When rubidium potassium iodide (RbK₂I₃) in Immm is calculated with GGA-PBEsol, the V/N is 44.9 Å³/atom.
We ran r²SCAN on AgSbS₂ in P-1 and found that its cell length a is 4.630 Å, its b is 6.803 Å and its unit-cell parameter c is 13.27 Å.
We ran MACE-MPA-0 (machine-learned potential) on the (100) surface plane of Mo-Co-Pt compound MoCo₂Pt in I-4m2 (thickness t = 5.5 Å) and found that its surface formation energy is 2.52 J m-2.
We ran GGA-PBEsol on the (10-10) surface plane of rubidium thallium iodide (RbTlI₂) in R-3m (thickness t = 4.3 Å) and found that its calculated E_g^dir is 1.797 eV.
When a 2D sheet of InSbSe₃ in P3m1 (2-layer stack) is calculated with HLE17 (remark: doubtful), the CBM depth below vacuum is 5.60 eV.
We ran r2SCAN+SOC on La3Ni8Au in Cm and found that its N(E) within ~0.4 eV of E_F is 0.625 states/eV per atom.
When Pb₆S₅Te in C2/m is calculated with GGA-PBEsol, the lowest Γ-point phonon frequency excluding acoustic modes (imaginary reported as negative) is 16.49 cm-1.
When a neutral vanadium vacancy defect (Va_V) (13-fold site) in V₆Ge₂P in P31m (27-atom supercell) is calculated with HSE, the N(E) within ~0.4 eV of E_F is 0.586 states/eV per atom.
When the Mn-Au-Al compound Mn₂Au₃Al in P4mm is calculated with optB88-vdW, the N(E) within ~0.4 eV of E_F is 0.609 states/eV per atom, the spin polarization around the Fermi energy is -47.35 % and the largest atomic spin magnetic moment is 3.855 μB.
We ran HSE on a neutral La vacancy defect (VLa) in magnesium lanthanum yttrium oxide (MgLa₂YO) in P4/mmm (30-atom supercell) and found that its N(E) within ~0.4 eV of E_F is 0.715 states/eV per atom.
When the (110) surface plane of lautite (CuAsS) (thickness t = 7.1 Å) is calculated with GGA-PBEsol, the N(E) within ~0.2 eV of E_F is 0.145 states/eV per atom.
When a sheet of Ga3TeSeS in Cm (1 layer) is calculated with HSE06+D3, the calculated E_g^dir is 2.334 eV.
When a (100)-oriented slab of Ti-Au compound TiAu (~14 Å thick, outermost Au replaced by Pt) is calculated with PBEsol+DMFT, the maximum long-time d-shell magnetic moment in the paramagnetic phase is 0.509 μB, the max. d-shell μ_inst is 1.733 μB and the QP mass enhancement is 1.399.
When a Hg atom occupying a Cu lattice site (HgCu) in stannite Cu₂CdGeTe₄ (1 out of 8) is calculated with AM05 (remark: doubtful: it includes the strain energy of another functional's geometry), the substitution energy E_sub is 0.28 eV.
We ran AM05 on the La-Zn-Ga compound LaZn₂Ga₂ in Fmmm and found that its calculated band gap is 0.00 eV.
We ran r²SCAN on Ag substituting for In (8-fold site) in In10Sn4Bi in I4/m (1 in 20) and found that its substitution energy E_sub is 0.16 eV.
We ran r²SCAN on the (001) surface plane of nickel gallium antimonide (Ni₈Ga₂Sb) in C2/m (thickness t = 16.4 Å) and found that its N(E) within ~0.2 eV of E_F is 0.856 states/eV per atom.
When a neutral Pt vacancy defect (VPt) (site 3 of 4) in Pt₄SSe₄Te₃ in Pm (24-atom supercell) is calculated with rVV10 (remark: doubtful: this method may have relaxed the cell to another structure than the given one), the N(E) within ~0.4 eV of E_F is 0.435 states/eV per atom.
We ran r²SCAN on the (001) surface plane of titanium selenide (Ti₂Se) in C2/m (thickness t = 9.1 Å) and found that its N(E) within ~0.2 eV of E_F is 0.829 states/eV per atom.
When the (110) surface of Sc2IrPt in P4/mmm (4.5 Å film) is calculated with N12 (remark: doubtful: it includes the strain energy of another functional's geometry), the surface formation energy is 1.55 J m-2.
When the (001) surface plane of Y-Sc-Pd compound YScPd in Pnma (thickness t = 8.3 Å) is calculated with MACE-MPA-0 (machine-learned potential), the surface formation energy is 0.98 J m-2.
We ran r²SCAN on a neutral Ge vacancy in Sc4InGeC2 in P-6m2 (32-atom cell, from the pure elements) (remark: doubtful) and found that its formation energy E_f is 1.31 eV.
We ran GGA-PBEsol on cadmium zinc oxide (CdZnO₂) in Pna2₁ and found that its V/N is 13.7 Å³/atom.
When the (100) surface plane of K₃F₂Br in Immm (thickness t = 10.7 Å) is calculated with vdW-DF2, the IP is 5.19 eV.
When the V-Mo compound VMo₂ in I4/mmm is calculated with LDA, the N(E) within ~0.2 eV of E_F is 0.517 states/eV per atom and the average v_F is 6.911 10⁵ m/s.
We ran GGA-PBEsol on Cd substituting for In (site 4 of 4) in ScIn4AlN6 in P3m1 (1 in 16) and found that its calculated HOMO-LUMO gap is 0.000 eV.
We ran r²SCAN on Au substituting for W in WP2 in Cmc21 (12.5% Au) (remark: doubtful: the average over energy may be far from the value at the Fermi level itself, and can even change the other way) and found that its N(E) within ~0.4 eV of E_F is 0.248 states/eV per atom.
We ran HSE on a Sn atom occupying an Al lattice site (SnAl) in a sheet of aluminum chloride (AlCl₃) (1 out of 8) and found that its CBM depth below vacuum is 5.20 eV.
When an Al atom occupying a P lattice site (AlP) in Ag₃PSe₄ in Pmn2₁ (1 out of 4) is calculated with HSE (remark: doubtful: it includes the strain energy of another functional's geometry), the substitution energy E_sub is -0.47 eV.
We ran HISS on the (100) surface plane of Ba₂MgS₂I₂ in I4/mmm (thickness t = 9.9 Å) and found that its CBM depth below vacuum is 1.99 eV.
We ran BEEF-vdW on the Ag-Ga-Sn compound Ag₁₂Ga₃Sn in P4/mmm (remark: doubtful) and found that its N(E) within ~0.4 eV of E_F is 0.348 states/eV per atom.
When the Sc-Zr compound ScZr₈ in P6/mmm is calculated with HSE, the calculated band gap is 0.00 eV.